First-principles data

With LAK with a full core hole on r2SCAN geometries, we obtain for an O atom (neighbours Zn at 1.86 Å (which has 3 O), Zn at 1.90 Å (4 O), Zn at 1.94 Å (4 O); 3.28 Å from the defect) at an O vacancy (charge 0; the missing O was bonded to 1 In and 3 Zn; nearest metals In at 1.3 Å, Zn at 1.7 Å, Zn at 2.4 Å, Zn at 2.6 Å and Zn at 3.5 Å) in amorphous In-Zn oxide (In:Zn = 1:2) (remark: such values missed their lab check; a learned potential made the glass) an E_onset(with defect) − E_onset(without defect) for the same atom's O K-edge absorption of -0.67 eV and a shift of the intensity-weighted mean energy of the O K-edge absorption vs. the same atom with the defect absent of 0.35 eV. With r2SCAN+rVV10, we obtain for the reaction Ge-Ge + CH3OH → Ge-OCH3 + H-Ge of one molecule with one Ge-Ge bond in GeSe (amorphous) (at one 2.6 Å bond picked as typical, with the attacked Ge bonded to 3 Se and 1 Ge, and the leaving Ge to 2 Se and 1 Ge at angles of 94° and 103° to the bond, with the molecule beside it, before it reacts) (remark: a learned potential made the glass) a Bader charge on Ge at the site of attack of 0.66 e, a Bader charge on the leaving Ge atom of 0.53 e, a partial charge (Bader) on the molecule's O of -1.19 e and a net atomic charge of the transferred H from Bader analysis of 0.58 e. With r2SCAN ΔSCF on HSE06 geometries, we obtain for an O atom (bonded to 2 Si at 1.62 to 1.64 Å with an angle of 140°; 2.6 Å from the defect's centre; 5.1 Å into the amorphous SiO2 from the other interface) at an O vacancy (charge 0; 5.6 Å into the amorphous SiO2 from the interface) in a stack of SiO2 on Si(111) (remark: atoms' shifts narrowly missed their lab check; one small model of the interface) an O 1s CLS vs. the same atom with the defect absent of -0.33 eV. Calculations on a Ga atom (bonded to 4 O; 3.05 Å from the defect) at an O vacancy (charge +2; the missing O was bonded to 1 Ga and 3 Zn; nearest metals Zn at 2.5 Å, Zn at 2.7 Å, Zn at 2.8 Å, Zn at 2.9 Å and Ga at 3.0 Å) in amorphous gallium zinc oxide with an atomic Ga:Zn ratio of 1:2 with r2SCAN meta-GGA (remark: such values missed their lab check; a learned potential made the glass; includes a lasting rearrangement of the glass) yield a ⁷¹Ga quadrupole coupling C_Q (eQV_zz/h) of 18.0 MHz and a η_Q of 0.43.